First-principles data

According to DFT-PBEsol, a neutral Rh vacancy (V(Rh)) (site 2 of 2) in Rh5PtB6 (rhodium platinum boride) (R32, No. 155) (24-atom cell, from the pure elements) has a formation energy of 3.03 eV. According to PET-MAD-S 1.6 (machine-learned potential), a neutral Ga vacancy (V(Ga)) (site 3 of 8) in ordered GaSe0.875S0.125 (P1, No. 1) (32-atom cell, from the pure elements) (remark: doubtful: it includes the strain energy of another functional's geometry) has a formation energy of 2.28 eV. According to DFT (LDA), a neutral Hg vacancy (V(Hg)) in AlHgInS2Se2 (C2, No. 5) (35-atom cell, from the pure elements) (remark: doubtful: it includes the strain energy of another functional's geometry) has a formation energy of 3.07 eV. At the DFT-PBEsol level, a neutral Ta vacancy (site 1 of 2) in MgHfTa2O8 (P2) (24-atom cell, from the pure elements) (remark: doubtful: it includes the strain energy of another functional's geometry) shows a formation energy of 18.13 eV. According to DFT-PBE, a neutral As-on-In antisite in In2GaAlAs4 (Pmm2) (32-atom cell, from the pure elements) has a formation energy of 1.57 eV. According to DFT-PBE, a neutral Ti vacancy (V(Ti)) in ordered Zr0.5Ti0.5Ge (Pmma, No. 51) (32-atom cell, from the pure elements) (remark: doubtful: it includes the strain energy of another functional's geometry) has a formation energy of 1.53 eV. According to r2SCAN+rVV10, a neutral As antisite on the Ga site (As(Ga)) (site 1 of 3) in Ga5AlAs6 (gallium aluminum arsenide) (R3, No. 146) (24-atom cell, from the pure elements) (remark: doubtful: it includes the strain energy of another functional's geometry) has a formation energy of 2.27 eV. According to MACE-MPA-0 (machine-learned potential), a neutral Cu-on-Se antisite (site 1 of 3) in La3CuGeSe7 (P63) (24-atom cell, from the pure elements) has a formation energy of 2.62 eV. At the DFT-PBE level, a neutral Al vacancy (V(Al)) in Sc2InAl2N5 (scandium indium aluminum nitride) (R-3m, No. 166) (40-atom cell, from the pure elements) (remark: doubtful: it includes the strain energy of another functional's geometry) shows a formation energy of 7.35 eV. At the MACE-MPA-0 (machine-learned potential) level, a neutral Ni vacancy (V(Ni)) in Cu3Au-type InNi3 (32-atom cell, Ni-rich) shows a formation energy of 0.85 eV. At the DFT-PBE level, a neutral Se vacancy (V(Se)) (site 1 of 3) in a sheet of As2Se3 (30-atom cell, As-rich) shows a formation energy of 0.76 eV. At the DFT-PBE level, a neutral Se antisite on the Sn site (Se(Sn)) in stannite-type Cu2HgSe4Sn (32-atom cell, from the pure elements) shows a formation energy of 1.96 eV. According to r2SCAN+D3(BJ), a neutral Mo vacancy (V(Mo)) (site 4 of 4) in ordered MoS0.25Se1.75 (P3m1, No. 156) (36-atom cell, from the pure elements) has a formation energy of 5.88 eV. At the DFT-PBEsol level, a neutral Ta vacancy (V(Ta)) (next to 3 Ge and 7 Si) in Ge3Si5Ta2W2 (Pm, No. 6) (24-atom cell, from the pure elements) shows a formation energy of 3.47 eV. According to SevenNet-l3i5 (machine-learned potential), a neutral O vacancy (V(O)) (6-fold site) in HgBa2CuO4 (mercury barium copper oxide) (P4/mmm, No. 123) (32-atom cell, from the pure elements) has a formation energy of 2.09 eV. At the SevenNet-l3i5 (machine-learned potential) level, a neutral Mg vacancy (V(Mg)) in rutile F2Mg (P4_2/mnm, No. 136) (24-atom cell, Mg-rich) shows a formation energy of 12.39 eV. According to PBE+D3(BJ), neutral interstitial H (H(i)) in PtTe2 (platinum telluride) (P-3m1, No. 164) (27-atom cell, Te-rich) has a formation energy of 0.94 eV. At the DFT-PBEsol level, a neutral Te vacancy (V(Te)) in LaSbTe (P4/nmm, No. 129) (24-atom cell, from the pure elements) shows a formation energy of 2.63 eV. At the LAK level, a neutral Hf vacancy in FeB-type HfSi (Pnma) (32-atom cell, Si-rich) (remark: doubtful: it includes the strain energy of another functional's geometry) shows a formation energy of 1.97 eV. According to SevenNet-l3i5 (machine-learned potential), a neutral Y antisite on the Lu site (Y(Lu)) in B4C4LuY (P4/m, No. 83) (40-atom cell, from the pure elements) has a formation energy of -0.09 eV. At the DFT (LDA) level, a neutral O vacancy (site 6 of 6) in HfZr3O8 (Pmm2) (24-atom cell, from the pure elements) (remark: doubtful: it includes the strain energy of another functional's geometry) shows a formation energy of 6.52 eV. At the DFT-PBEsol level, a neutral native O interstitial (O(i)) in LaY3O6 (lanthanum yttrium oxide) (P3m1, No. 156) (30-atom cell, from the pure elements) shows a formation energy of 0.55 eV. According to DFT-PBEsol, a neutral Ta vacancy (V(Ta)) in TaMoS4 (tantalum molybdenum sulfide) (P-6m2, No. 187) (24-atom cell, from the pure elements) (remark: doubtful: it includes the strain energy of another functional's geometry) has a formation energy of 5.65 eV. At the MACE-MPA-0 (machine-learned potential) level, a neutral Mn-on-Zn antisite in ZnMn2Se4 (I41/amd) (28-atom cell, from the pure elements) shows a formation energy of 0.41 eV. At the DFT-PBE level, a neutral Sb interstitial in GaSb (P3m1) (36-atom cell, Ga-rich) (remark: doubtful) shows a formation energy of 2.62 eV. According to DFT-PBEsol, a neutral Y vacancy in C14 Mg2Y (P63/mmc) (36-atom cell, Y-rich) has a formation energy of 1.79 eV. According to DFT (LDA), neutral interstitial Li (Li(i)) in molybdenite (MoS2) (P6_3/mmc, No. 194) (24-atom cell, S-rich) (remark: doubtful: it includes the strain energy of another functional's geometry) has a formation energy of -0.84 eV. At the DFT-PBEsol level, a neutral As antisite on the Al site (As(Al)) (next to 4 As) in Al3As2P (I-4m2, No. 119) (54-atom cell, from the pure elements) shows a formation energy of 2.29 eV. According to DFT-PBEsol, neutral interstitial C (C(i)) in BaPtP (barium platinum phosphide) (P2_13, No. 198) (24-atom cell, from the pure elements) (remark: doubtful: it includes the strain energy of another functional's geometry) has a formation energy of 2.61 eV. At the PET-OMat-S (machine-learned potential) level, a neutral Sn interstitial in Sn4S5Se3 (Cm) (24-atom cell, from the pure elements) shows a formation energy of -0.02 eV. At the DFT-PBEsol level, a neutral Li interstitial in GaAl2As3 (Imm2) (30-atom cell, from the pure elements) shows a formation energy of 0.29 eV. According to DFT-PBEsol, a neutral Hf vacancy (site 1 of 3) in HfSiC2 (P3m1) (36-atom cell, from the pure elements) has a formation energy of 7.64 eV.